Compound, Space group, Case, Functional, Remark, Surface energy per unit area [J/m^2]
intermetallic Sc2RuZn2(101), I4/mmm, film thickness 9.4 Å, DFT-HSE06, doubtful: it includes the strain energy of another functional's geometry, 1.78
barium gold silicide (BaAu3Si), R3m, "(11-20) surface, film thickness 10.1 Å", DFT-PBEsol, "doubtful: the cells may differ in a second way, such as a distortion that only some of them made, so their differences needn't come from the stated change", 0.88
strontium palladium phosphide (Sr3PdP4), Immm, "(010) surface, film thickness 13.6 Å", HISS, doubtful: it includes the strain energy of another functional's geometry, 1.01
intermetallic Au3Ag2In2(100), C2/m, film thickness 5.9 Å, BEEF-vdW, doubtful: it includes the strain energy of another functional's geometry, 0.55
intermetallic TiNb3(110), Fm-3m, film thickness 4.6 Å, DFT-HSE06, doubtful: it includes the strain energy of another functional's geometry, 2.12
CsBiN, C2/m, "(010) surface, 8.1 Å film", DFT-HSE06, doubtful: it includes the strain energy of another functional's geometry, 0.12
titanium niobium oxide (TiNbO4), Pmma, "(100) surface, film thickness 3.9 Å", DFT-r2SCAN, -, 0.47
intermetallic Ni4Au2Sn7(100), C2/m, film thickness 13.2 Å, DFT-HSE06, doubtful: it includes the strain energy of another functional's geometry, 0.87
scandium gallium aluminum nitride (Sc3GaAlN5), Imm2, "(010) surface, film thickness 4.4 Å", SevenNet-l3i5 (machine-learned potential), -, 0.87
ScZrRuGa, P4mm, "(110) surface, 4.6 Å film", DFT-r2SCAN, -, 1.68
intermetallic Nb5Cr(010), Cmmm, film thickness 13.4 Å, r²SCAN+rVV10, doubtful: it includes the strain energy of another functional's geometry, 2.41
lanthanum nickel ruthenium germanide (LaNiRuGe2), I-4m2, "(100) surface, film thickness 6.1 Å", DFT-PBEsol, -, 1.64
FeGe2, I4/mcm, "(100) surface, 11.6 Å film", DFT-HSE06, doubtful: it includes the strain energy of another functional's geometry, 1.39
intermetallic MoCo5(10-10), P-62m, film thickness 7.5 Å, DFT (LDA), doubtful: it includes the strain energy of another functional's geometry, 3.70
Ga3Al2P4Sb(010), Imm2, film thickness 4.0 Å, PET-OMat-S (machine-learned potential), -, 0.55
intermetallic Rh2NiAl4(11-20), R-3m, film thickness 10.3 Å, DFT-PBEsol, -, 1.88